Computed values

Y₂IrGa₈ (P4/mmm, No. 123) by r2SCAN meta-GGA -> per-atom electron population of the occupied Y(4d) states 2.4, occupied Y 4d band center relative to the Fermi level -2.87 eV, per-atom electron population of the occupied Ir(5d) states 8.0, occupied Ir 5d band center relative to the Fermi level -3.46 eV, per-atom electron population of the occupied Ga(4s) states 1.1, occupied Ga 4s band center relative to the Fermi level -6.49 eV
cubic double perovskite Ba₂LuOsO₆ by r2SCAN meta-GGA -> per-atom electron population of the occupied Os(5d) states 5.2, osmium 5d band centre (filled states only, valence band top at zero) -4.52 eV, per-atom electron population of the occupied O(2p) states 5.0, oxygen 2p band centre (filled states only, valence band top at zero) -3.55 eV
La2Si4CN6 (Pnma) by r2SCAN meta-GGA -> per-atom electron population of the occupied C(2p) states 3.8, carbon 2p band centre (filled states only, valence band top at zero) -3.06 eV, per-atom electron population of the occupied N(2p) states 4.3, nitrogen 2p band centre (filled states only, valence band top at zero) -2.73 eV
C₃₂H₂₀CrF₁₀O₄P₂ (P1̄, No. 2) by r2SCAN+rVV10 -> per-atom electron population of the occupied P(3p) states 2.7, phosphorus 3p band centre (filled states only, valence band top at zero) -4.44 eV, per-atom electron population of the occupied O(2p) states 4.4, oxygen 2p band centre (filled states only, valence band top at zero) -6.25 eV, per-atom electron population of the occupied F(2p) states 5.1, fluorine 2p band centre (filled states only, valence band top at zero) -6.89 eV
Sr₃(BO₃)₂ (R3̄c, No. 167) by r2SCAN meta-GGA -> per-atom electron population of the occupied B(2p) states 1.0, boron 2p band centre (filled states only, valence band top at zero) -3.73 eV, per-atom electron population of the occupied O(2p) states 5.1, oxygen 2p band centre (filled states only, valence band top at zero) -2.02 eV
Ba₆IrBi₂ (P2₁/c, No. 14) by r2SCAN+rVV10 -> per-atom electron population of the occupied Ba(5p) states 6.0, occupied Ba 5p band center relative to the Fermi level -14.32 eV, per-atom electron population of the occupied Ir(5d) states 8.9, occupied Ir 5d band center relative to the Fermi level -2.19 eV, per-atom electron population of the occupied Bi(6s) states 1.9, occupied Bi 6s band center relative to the Fermi level -10.34 eV
Y₂Fe₂RhIr₂B₄ (Fmmm, No. 69) by r2SCAN meta-GGA -> per-atom electron population of the occupied Ir(5d) states 7.8, occupied Ir 5d band center relative to the Fermi level -3.50 eV, per-atom electron population of the occupied B(2p) states 2.5, occupied B 2p band center relative to the Fermi level -3.83 eV
CsRb4CuSb2 (R-3m) by r2SCAN+rVV10 -> per-atom electron population of the occupied Cs(5p) states 6.0, cesium 5p band centre (filled states only, valence band top at zero) -10.28 eV, per-atom electron population of the occupied Rb(4p) states 6.0, rubidium 4p band centre (filled states only, valence band top at zero) -12.40 eV, per-atom electron population of the occupied Cu(3d) states 9.8, copper 3d band centre (filled states only, valence band top at zero) -1.90 eV
Ca₅Ga₂Ge₅ (C2/m, No. 12) by r2SCAN meta-GGA -> per-atom electron population of the occupied Ga(4s) states 1.2, occupied Ga 4s band center relative to the Fermi level -7.19 eV, per-atom electron population of the occupied Ga(4p) states 2.5, occupied Ga 4p band center relative to the Fermi level -3.42 eV, per-atom electron population of the occupied Ge(4s) states 1.6, occupied Ge 4s band center relative to the Fermi level -8.12 eV
CoNi₅Pt₆ (Immm, No. 71) by r2SCAN meta-GGA -> per-atom electron population of the occupied Co(3d) states 7.6, occupied Co 3d band center relative to the Fermi level -2.77 eV, per-atom electron population of the occupied Ni(3d) states 8.7, occupied Ni 3d band center relative to the Fermi level -2.07 eV, per-atom electron population of the occupied Pt(5d) states 9.0, occupied Pt 5d band center relative to the Fermi level -3.73 eV
AgGa₅Te₈ (C2, No. 5) by r2SCAN+rVV10 -> per-atom electron population of the occupied Ag(4d) states 9.9, silver 4d band centre (filled states only, valence band top at zero) -3.90 eV, per-atom electron population of the occupied Ga(4s) states 1.2, gallium 4s band centre (filled states only, valence band top at zero) -7.28 eV, per-atom electron population of the occupied Ga(4p) states 1.9, per-atom electron population of the occupied Te(5s) states 1.7
V₅Ge₂Si (I4/mcm, No. 140) by r2SCAN meta-GGA -> per-atom electron population of the occupied V(3d) states 4.0, occupied V 3d band center relative to the Fermi level -1.83 eV, per-atom electron population of the occupied Ge(4s) states 1.4, occupied Ge 4s band center relative to the Fermi level -9.61 eV, per-atom electron population of the occupied Ge(4p) states 3.1, occupied Ge 4p band center relative to the Fermi level -3.65 eV
Fe₁₄CoGa (Cmmm, No. 65) by r2SCAN meta-GGA -> per-atom electron population of the occupied Fe(3d) states 6.8, occupied Fe 3d band center relative to the Fermi level -2.42 eV, per-atom electron population of the occupied Co(3d) states 7.7, occupied Co 3d band center relative to the Fermi level -2.72 eV, per-atom electron population of the occupied Ga(4s) states 1.3, occupied Ga 4s band center relative to the Fermi level -7.78 eV
Sc4Pd4Pt5 (I4/m) by r2SCAN meta-GGA -> per-atom electron population of the occupied Sc(3d) states 1.8, occupied Sc 3d band center relative to the Fermi level -2.97 eV, per-atom electron population of the occupied Pd(4d) states 9.3, occupied Pd 4d band center relative to the Fermi level -2.91 eV, per-atom electron population of the occupied Pt(5d) states 9.0, occupied Pt 5d band center relative to the Fermi level -3.46 eV
V2Ni3Pd4 (C2/m) by r2SCAN meta-GGA -> per-atom electron population of the occupied V(3d) states 3.8, occupied V 3d band center relative to the Fermi level -2.10 eV, per-atom electron population of the occupied Ni(3d) states 8.8, occupied Ni 3d band center relative to the Fermi level -1.63 eV, per-atom electron population of the occupied Pd(4d) states 9.2, occupied Pd 4d band center relative to the Fermi level -3.63 eV
Ni₂InGa₂ (P3̄m1, No. 164) by r2SCAN meta-GGA -> per-atom electron population of the occupied Ga(4s) states 1.1, occupied Ga 4s band center relative to the Fermi level -6.78 eV, per-atom electron population of the occupied Ga(4p) states 2.2, occupied Ga 4p band center relative to the Fermi level -3.78 eV
K₃La₂AcTe₆ (C2/m, No. 12) by r2SCAN+rVV10 -> per-atom electron population of the occupied K(3p) states 6.0, potassium 3p band centre (filled states only, valence band top at zero) -13.31 eV, per-atom electron population of the occupied La(5d) states 1.8, per-atom electron population of the occupied La(4f) states 0.2, lanthanum 4f band centre (filled states only, valence band top at zero) -0.64 eV, per-atom electron population of the occupied Ac(6d) states 1.9
LaCeO2Cl2 (P4mm) by r2SCAN+U -> per-atom electron population of the occupied La(5d) states 1.2, lanthanum 5d band centre (filled states only, valence band top at zero) -4.57 eV, per-atom electron population of the occupied La(4f) states 0.2, lanthanum 4f band centre (filled states only, valence band top at zero) -3.64 eV, per-atom electron population of the occupied Ce(5d) states 1.2, cerium 5d band centre (filled states only, valence band top at zero) -4.54 eV
C₃H₅KN₄O₃S (P2₁/c, No. 14) by r2SCAN+rVV10 -> per-atom electron population of the occupied K(3p) states 6.0, potassium 3p band centre (filled states only, valence band top at zero) -10.76 eV, per-atom electron population of the occupied C(2p) states 2.9, carbon 2p band centre (filled states only, valence band top at zero) -5.06 eV, per-atom electron population of the occupied O(2p) states 4.9, oxygen 2p band centre (filled states only, valence band top at zero) -2.32 eV
MoTe₄Br (P1̄, No. 2) by r2SCAN+rVV10 -> per-atom electron population of the occupied Mo(4d) states 5.4, molybdenum 4d band centre (filled states only, valence band top at zero) -2.34 eV, per-atom electron population of the occupied Te(5s) states 1.9, tellurium 5s band centre (filled states only, valence band top at zero) -11.11 eV, per-atom electron population of the occupied Te(5p) states 3.9, tellurium 5p band centre (filled states only, valence band top at zero) -2.98 eV
Y2WO6 (P212121) by r2SCAN meta-GGA -> per-atom electron population of the occupied Y(4d) states 1.1, yttrium 4d band centre (filled states only, valence band top at zero) -2.61 eV, per-atom electron population of the occupied W(5d) states 3.0, tungsten 5d band centre (filled states only, valence band top at zero) -4.14 eV, per-atom electron population of the occupied O(2p) states 4.9, oxygen 2p band centre (filled states only, valence band top at zero) -2.01 eV
Rh₃As₂ (P4̄m2, No. 115) by r2SCAN meta-GGA -> per-atom electron population of the occupied Rh(4d) states 8.3, occupied Rh 4d band center relative to the Fermi level -2.41 eV, per-atom electron population of the occupied As(4s) states 1.5, occupied As 4s band center relative to the Fermi level -12.10 eV, per-atom electron population of the occupied As(4p) states 3.3, occupied As 4p band center relative to the Fermi level -4.61 eV
La₄In₃Ga (Pmm2, No. 25) by r2SCAN meta-GGA -> per-atom electron population of the occupied In(5p) states 2.2, occupied In 5p band center relative to the Fermi level -1.36 eV, per-atom electron population of the occupied Ga(4s) states 1.2, occupied Ga 4s band center relative to the Fermi level -5.76 eV, per-atom electron population of the occupied Ga(4p) states 2.3, occupied Ga 4p band center relative to the Fermi level -1.34 eV
YZn₄ (I4/mmm, No. 139) by r2SCAN meta-GGA -> per-atom electron population of the occupied Y(4d) states 2.7, occupied Y 4d band center relative to the Fermi level -1.88 eV, per-atom electron population of the occupied Zn(3d) states 10, occupied Zn 3d band center relative to the Fermi level -7.40 eV
C₉H₆N₂O (P1̄, No. 2) by r2SCAN+rVV10 -> per-atom electron population of the occupied N(2p) states 3.5, nitrogen 2p band centre (filled states only, valence band top at zero) -3.19 eV
Hf₂Pt₄Zn₃ (C2/m, No. 12) by r2SCAN meta-GGA -> per-atom electron population of the occupied Hf(5d) states 3.3, occupied Hf 5d band center relative to the Fermi level -3.60 eV, per-atom electron population of the occupied Pt(5d) states 9.0, occupied Pt 5d band center relative to the Fermi level -4.11 eV, per-atom electron population of the occupied Zn(3d) states 9.9, occupied Zn 3d band center relative to the Fermi level -7.90 eV
Cr₂C (Pbcn, No. 60) by r2SCAN meta-GGA -> per-atom electron population of the occupied Cr(3d) states 5.0, occupied Cr 3d band center relative to the Fermi level -2.52 eV, per-atom electron population of the occupied C(2p) states 3.4, occupied C 2p band center relative to the Fermi level -4.70 eV
Au8ZnAl2 (P-1) by r2SCAN meta-GGA -> per-atom electron population of the occupied Au(5d) states 9.7, occupied Au 5d band center relative to the Fermi level -4.92 eV, per-atom electron population of the occupied Zn(3d) states 10, occupied Zn 3d band center relative to the Fermi level -7.67 eV, per-atom electron population of the occupied Al(3p) states 2.6, occupied Al 3p band center relative to the Fermi level -4.37 eV
Ca₂AgGa₃ (Cm, No. 8) by r2SCAN meta-GGA -> per-atom electron population of the occupied Ag(4d) states 9.8, occupied Ag 4d band center relative to the Fermi level -5.26 eV, per-atom electron population of the occupied Ga(4s) states 1.3, occupied Ga 4s band center relative to the Fermi level -6.47 eV, per-atom electron population of the occupied Ga(4p) states 2.7, occupied Ga 4p band center relative to the Fermi level -2.54 eV
Sr2Pd4ZnGa3 (P-4m2) by r2SCAN meta-GGA -> per-atom electron population of the occupied Ga(4p) states 2.4, occupied Ga 4p band center relative to the Fermi level -2.66 eV
V₂Mo₂C₃ (C2/m, No. 12) by r2SCAN meta-GGA -> per-atom electron population of the occupied V(3d) states 3.8, occupied V 3d band center relative to the Fermi level -3.45 eV, per-atom electron population of the occupied Mo(4d) states 5.1, occupied Mo 4d band center relative to the Fermi level -3.80 eV, per-atom electron population of the occupied C(2p) states 3.2, occupied C 2p band center relative to the Fermi level -5.19 eV
Y2NpN4 (Pbam) by r2SCAN meta-GGA -> per-atom electron population of the occupied Y(4d) states 1.5, yttrium 4d band centre (filled states only, valence band top at zero) -2.68 eV, per-atom electron population of the occupied Np(6d) states 1.9, neptunium 6d band centre (filled states only, valence band top at zero) -3.30 eV, per-atom electron population of the occupied Np(5f) states 3.8, neptunium 5f band centre (filled states only, valence band top at zero) -1.30 eV